crystal	functional	remark	result
one C atom on free-standing graphene with a divacancy whose 4 rim atoms are replaced by N and O in turn	RPBE-D3(0) on r2SCAN+rVV10 geometries	r2SCAN+rVV10 missed the one such barrier measured; changing places with one of the sheet's atoms may be far easier; partly strain, at r2SCAN+rVV10's lattice constant	energy at the permeation saddle point (free-atom limit taken as zero) -1.77 eV; transmission transition-state energy referenced to the adsorbed atom on the undefected layer -0.63 eV
one V atom on free-standing single-layer 1H-MoS2 with a lone substitutional Re on one Mo position	RPBE on r2SCAN+rVV10 geometries	the same calculation in r2SCAN+rVV10 missed its lab check	ΔETS for atom permeation, referenced to the gas-phase atom -1.03 eV; transition-state energy of through-layer migration, adatom on the pristine layer as reference 0.99 eV
one S atom on a free-standing trigonal prismatic (1H) WSe2 monolayer with one top-plane Se atom removed	rev-vdW-DF2 on r2SCAN+rVV10 geometries	r2SCAN+rVV10 missed the one such barrier measured; bonds of the sheet break open; partly strain, at r2SCAN+rVV10's lattice constant	energy at the permeation saddle point (free-atom limit taken as zero) 0.34 eV; transmission transition-state energy referenced to the adsorbed atom on the undefected layer 2.13 eV
isolated Cd atom on defective free-standing ML GaSe (one V_Se, upper face)	r2SCAN+rVV10	this method missed its lab check	ΔETS for atom permeation, referenced to the gas-phase atom 1.26 eV; energy relative to bulk Cd at the transition state for passing through 2.59 eV; transition-state energy of through-layer migration, adatom on the pristine layer as reference 1.43 eV
single N atom on freestanding graphene with a pore formed by removing one C₆ ring and replacing the 6 edge atoms with O	r2SCAN+rVV10	r2SCAN+rVV10 missed the one such barrier measured; bonds of the sheet break open	energy at the permeation saddle point (free-atom limit taken as zero) -1.54 eV; ETS for penetration relative to ½ N2 3.23 eV; transmission transition-state energy referenced to the adsorbed atom on the undefected layer -1.09 eV